Calculated properties

formula & system & method & remark & N-Al distance at the transition state (a bond that the reaction forms) [Å] & Ga-F distance at the transition state (a bond that the reaction forms) [Å] & Ga-N distance at the transition state (a bond that the reaction breaks) [Å] & lower bound on the transition state's imaginary frequency [cm-1] \\
\hline
5-fold site of α-AlF$_{3}$(01$\bar{1}$2) & ligand transfer F* + Ga(NMe2)3 → NMe2* + GaF(NMe2)2, which hands NMe2 to a top Al atom (originally bonded to 5 F), 1.92 nm² surface cell & r²SCAN+rVV10 & the saddle may be that of another motion & 1.87 & 1.87 & 3.67 & 42 \\